DFT-PBE run on tetragonal Ge5 Si4 Sn1 in I-4m2, No. 119 finished: compression modulus = 67 GPa
GFN1-xTB (tight binding) run on monoclinic Hf1 N4 Ti3 in C2/m, No. 12, ε_biax = -1% in the (100) plane finished: average volume per atom = 9.2 Å³ per atom